Simulation summary

Crystal, Space group, Method, Result
filled skutterudite BaIr4As12, -, DFT (r2SCAN), plasma energy 2.29 eV; rms band velocity at the Fermi level 2.74 ×10⁵ m/s; electrical resistivity times electron MFP 28.2 ×10⁻¹⁶ Ω m²
Ca1 Ru2 Ta1, "P4/mmm, tetragonal", DFT (r2SCAN), plasma energy 5.23 eV; rms band velocity at the Fermi level 6.76 ×10⁵ m/s; electrical resistivity times electron MFP 12.5 ×10⁻¹⁶ Ω m²; plasma frequency along the direction where it is lowest 4.67 eV; ħω_p (max) 5.49 eV; product of resistivity and electron mean free path along the most favourable axis 11.7 ×10⁻¹⁶ Ω m²
Ag1 Al2 Au6, "Amm2, orthorhombic", DFT (r2SCAN), plasma energy 5.47 eV; rms band velocity at the Fermi level 9.60 ×10⁵ m/s; electrical resistivity times electron MFP 16.5 ×10⁻¹⁶ Ω m²; plasma frequency along the direction where it is lowest 5.28 eV; ħω_p (max) 5.77 eV; product of resistivity and electron mean free path along the most favourable axis 15.4 ×10⁻¹⁶ Ω m²
PdTe2Se2, C2/m, r²SCAN+rVV10, plasma energy 3.07 eV; rms band velocity at the Fermi level 5.18 ×10⁵ m/s; electrical resistivity times electron MFP 28.8 ×10⁻¹⁶ Ω m²; plasma frequency along the direction where it is lowest 2.60 eV; ħω_p (max) 3.49 eV; product of resistivity and electron mean free path along the most favourable axis 21.7 ×10⁻¹⁶ Ω m²
Al1 C1 Fe1 Mn2, "P4/mmm, tetragonal", DFT (r2SCAN), plasma energy 2.09 eV; rms band velocity at the Fermi level 2.50 ×10⁵ m/s; electrical resistivity times electron MFP 29.7 ×10⁻¹⁶ Ω m²; plasma frequency along the direction where it is lowest 2.07 eV; ħω_p (max) 2.12 eV; product of resistivity and electron mean free path along the most favourable axis 27.7 ×10⁻¹⁶ Ω m²
La3 Pt2 Zn9, "Immm, orthorhombic", DFT (r2SCAN), plasma energy 3.64 eV; rms band velocity at the Fermi level 4.88 ×10⁵ m/s; electrical resistivity times electron MFP 19.5 ×10⁻¹⁶ Ω m²; plasma frequency along the direction where it is lowest 2.82 eV; ħω_p (max) 4.45 eV; product of resistivity and electron mean free path along the most favourable axis 13.6 ×10⁻¹⁶ Ω m²
Ce1 N3 Np1, "Pnma, orthorhombic", DFT (r2SCAN), plasma energy 0.62 eV; rms band velocity at the Fermi level 0.76 ×10⁵ m/s; electrical resistivity times electron MFP 113 ×10⁻¹⁶ Ω m²; plasma frequency along the direction where it is lowest 0.59 eV; ħω_p (max) 0.66 eV; product of resistivity and electron mean free path along the most favourable axis 96.6 ×10⁻¹⁶ Ω m²
NbMoSe5, P21/m, r²SCAN+rVV10, plasma energy 1.93 eV; rms band velocity at the Fermi level 4.05 ×10⁵ m/s; electrical resistivity times electron MFP 53.8 ×10⁻¹⁶ Ω m²; plasma frequency along the direction where it is lowest 0.49 eV; ħω_p (max) 3.14 eV; product of resistivity and electron mean free path along the most favourable axis 20.3 ×10⁻¹⁶ Ω m²
Al3 Sn1 Y4, "Pmm2, orthorhombic", DFT (r2SCAN), plasma energy 2.55 eV; rms band velocity at the Fermi level 3.43 ×10⁵ m/s; electrical resistivity times electron MFP 28.0 ×10⁻¹⁶ Ω m²; plasma frequency along the direction where it is lowest 1.67 eV; ħω_p (max) 3.42 eV; product of resistivity and electron mean free path along the most favourable axis 16.4 ×10⁻¹⁶ Ω m²
La6 Sn1 Te5, "C2/m, monoclinic", r²SCAN+rVV10, plasma energy 3.80 eV; rms band velocity at the Fermi level 5.93 ×10⁵ m/s; electrical resistivity times electron MFP 21.0 ×10⁻¹⁶ Ω m²; plasma frequency along the direction where it is lowest 3.73 eV; ħω_p (max) 3.87 eV; product of resistivity and electron mean free path along the most favourable axis 20.5 ×10⁻¹⁶ Ω m²
Zr3Rh2PtAl3, P-62m, DFT (r2SCAN), plasma energy 3.58 eV; rms band velocity at the Fermi level 4.25 ×10⁵ m/s; electrical resistivity times electron MFP 18.0 ×10⁻¹⁶ Ω m²; plasma frequency along the direction where it is lowest 2.13 eV; ħω_p (max) 5.41 eV; product of resistivity and electron mean free path along the most favourable axis 8.46 ×10⁻¹⁶ Ω m²
Ac2 Mg1 O6 Rh1, "P21/c, monoclinic", DFT (r2SCAN), plasma energy 0.50 eV; rms band velocity at the Fermi level 0.92 ×10⁵ m/s; electrical resistivity times electron MFP 195 ×10⁻¹⁶ Ω m²; plasma frequency along the direction where it is lowest 0.47 eV; ħω_p (max) 0.54 eV; product of resistivity and electron mean free path along the most favourable axis 171 ×10⁻¹⁶ Ω m²
Co6 W7, "R-3m, rhombohedral", DFT (r2SCAN), plasma energy 2.45 eV; rms band velocity at the Fermi level 1.83 ×10⁵ m/s; electrical resistivity times electron MFP 16.7 ×10⁻¹⁶ Ω m²; plasma frequency along the direction where it is lowest 1.98 eV; ħω_p (max) 2.66 eV; product of resistivity and electron mean free path along the most favourable axis 14.2 ×10⁻¹⁶ Ω m²
Pd6Zn2As, P42/mnm, DFT (r2SCAN), plasma energy 4.43 eV; rms band velocity at the Fermi level 5.34 ×10⁵ m/s; electrical resistivity times electron MFP 14.9 ×10⁻¹⁶ Ω m²; plasma frequency along the direction where it is lowest 4.29 eV; ħω_p (max) 4.50 eV; product of resistivity and electron mean free path along the most favourable axis 14.9 ×10⁻¹⁶ Ω m²
Mg2AgIn, P4/mmm, DFT (r2SCAN), plasma energy 7.92 eV; rms band velocity at the Fermi level 12.6 ×10⁵ m/s; electrical resistivity times electron MFP 10.1 ×10⁻¹⁶ Ω m²; plasma frequency along the direction where it is lowest 7.55 eV; ħω_p (max) 8.62 eV; product of resistivity and electron mean free path along the most favourable axis 8.73 ×10⁻¹⁶ Ω m²
Ge1 La1 Pt2, "Pnma, orthorhombic", DFT (r2SCAN), plasma energy 2.17 eV; rms band velocity at the Fermi level 3.79 ×10⁵ m/s; electrical resistivity times electron MFP 42.6 ×10⁻¹⁶ Ω m²; plasma frequency along the direction where it is lowest 1.87 eV; ħω_p (max) 2.51 eV; product of resistivity and electron mean free path along the most favourable axis 32.4 ×10⁻¹⁶ Ω m²
Ni6SnAs, P4/mmm, DFT (r2SCAN), plasma energy 2.91 eV; rms band velocity at the Fermi level 2.79 ×10⁵ m/s; electrical resistivity times electron MFP 17.2 ×10⁻¹⁶ Ω m²; plasma frequency along the direction where it is lowest 2.51 eV; ħω_p (max) 3.09 eV; product of resistivity and electron mean free path along the most favourable axis 15.4 ×10⁻¹⁶ Ω m²
BaAu4Al8Ge, P4mm, DFT (r2SCAN), plasma energy 4.39 eV; rms band velocity at the Fermi level 7.45 ×10⁵ m/s; electrical resistivity times electron MFP 20.1 ×10⁻¹⁶ Ω m²; plasma frequency along the direction where it is lowest 1.97 eV; ħω_p (max) 5.19 eV; product of resistivity and electron mean free path along the most favourable axis 14.5 ×10⁻¹⁶ Ω m²
Sr2Pt4Sb3As, P-4m2, DFT (r2SCAN), plasma energy 4.08 eV; rms band velocity at the Fermi level 5.62 ×10⁵ m/s; electrical resistivity times electron MFP 19.4 ×10⁻¹⁶ Ω m²; plasma frequency along the direction where it is lowest 2.85 eV; ħω_p (max) 4.57 eV; product of resistivity and electron mean free path along the most favourable axis 15.2 ×10⁻¹⁶ Ω m²
RuCuZn, P4/nmm, DFT (r2SCAN), plasma energy 5.18 eV; rms band velocity at the Fermi level 5.12 ×10⁵ m/s; electrical resistivity times electron MFP 10.3 ×10⁻¹⁶ Ω m²; plasma frequency along the direction where it is lowest 3.48 eV; ħω_p (max) 5.85 eV; product of resistivity and electron mean free path along the most favourable axis 8.27 ×10⁻¹⁶ Ω m²
Ba4 N1 Zn4, "I4/mmm, tetragonal", DFT (r2SCAN), plasma energy 4.00 eV; rms band velocity at the Fermi level 5.00 ×10⁵ m/s; electrical resistivity times electron MFP 16.1 ×10⁻¹⁶ Ω m²; plasma frequency along the direction where it is lowest 3.62 eV; ħω_p (max) 4.18 eV; product of resistivity and electron mean free path along the most favourable axis 15.3 ×10⁻¹⁶ Ω m²
Ge1 Pd3 Pt1, "C2/m, monoclinic", DFT (r2SCAN), plasma energy 4.59 eV; rms band velocity at the Fermi level 5.16 ×10⁵ m/s; electrical resistivity times electron MFP 13.0 ×10⁻¹⁶ Ω m²; plasma frequency along the direction where it is lowest 3.61 eV; ħω_p (max) 5.30 eV; product of resistivity and electron mean free path along the most favourable axis 9.24 ×10⁻¹⁶ Ω m²
Ir4 P4 Y3, "Immm, orthorhombic", DFT (r2SCAN), plasma energy 2.59 eV; rms band velocity at the Fermi level 4.00 ×10⁵ m/s; electrical resistivity times electron MFP 32.3 ×10⁻¹⁶ Ω m²; plasma frequency along the direction where it is lowest 1.73 eV; ħω_p (max) 3.13 eV; product of resistivity and electron mean free path along the most favourable axis 23.2 ×10⁻¹⁶ Ω m²
Pd1 Pt4 V3, "Pmmm, orthorhombic", DFT (r2SCAN), plasma energy 2.88 eV; rms band velocity at the Fermi level 2.58 ×10⁵ m/s; electrical resistivity times electron MFP 17.2 ×10⁻¹⁶ Ω m²; plasma frequency along the direction where it is lowest 2.53 eV; ħω_p (max) 3.08 eV; product of resistivity and electron mean free path along the most favourable axis 15.0 ×10⁻¹⁶ Ω m²